Simulation summary

With DFT-r2SCAN, we obtain for chalcopyrite MgN2Si a volume per atom of 10.6 Å³ per atom.
With DFT-r2SCAN, we obtain for Cu2MgSm2 (P4/mbm, no. 127) a volume per atom of 22.4 Å³ per atom.